Ni3N in P6322 by HSE06 -> lowest optical phonon at the zone centre (negative if imaginary) 145.3 cm⁻¹
TaRh intermetallic in P4/mmm, #123 by LDA (remark: without LO-TO splitting) -> highest zone-center phonon frequency 206 cm⁻¹